Calculated properties

Task: estimate the DFT-PBEsol result for the (11-20) face of rhombohedral C1 O1 Ti2 (R-3m, no. 166) (4.5 Å film).
Answer: work function φ 3.44 eV

Q: What does PBE+D3(BJ) give for an atomically thin sheet of trigonal Hf1 S1 Se1 (P3m1, no. 156) (4 layers)?
A: The cleavage energy Ecl is 0.43 J/m^2.

Task: estimate the MACE-MPA-0+D3(BJ) (machine-learned potential) result for BiSbSeTe2 (Pm).
Answer: formation energy per atom -0.25 eV atom⁻¹

Task: estimate the DFT-PBEsol result for the (11-20) surface of Ca2NI (R-3m) (5.6 Å film).
Answer: surface formation energy 0.74 J/m^2

Task: estimate the DFT-PBEsol result for trigonal As1 In2 P1 (P3m1, no. 156).
Answer: second-order elastic constant C44 22.90 GPa, Poisson's ratio (Voigt–Reuss–Hill average) 0.296, isotropic aggregate VP 4.318 km/s, transverse wave speed cT in a polycrystalline solid 2.323 km/s and Debye temperature derived from elastic moduli 258.3 K

Task: estimate the DFT (LDA) result for monoclinic As1 Bi2 Cl3 Pb2 Sr2 (Cm, no. 8) (remark: doubtful: the gap is so narrow that the bands may be inverted).
Answer: me* 0.22 mₑ

Task: estimate the PET-OMat-S (machine-learned potential) result for a neutral gallium vacancy (V_Ga) in hexagonal Ga1 Pb3 (P6_3/mmc, no. 194) (24-atom cell, Ga-rich).
Answer: energy of formation 0.16 eV

Q: What does DFT-PBE give for trigonal Cd1 Hg1 S4 Zn2 (P3m1, no. 156)?
A: The calculated widest DOS gap near the Fermi level EF is 0.775 eV and the calculated occupied-unoccupied gap is 0.775 eV.